demicheleite-(I) (bismuth thioiodide) | vdW-DF3-opt2 | net magnetization 0.00 μB/atom
strontium lutetium oxide in #227 | HSE06 hybrid DFT | atomic volume 15.9 Å^3/atom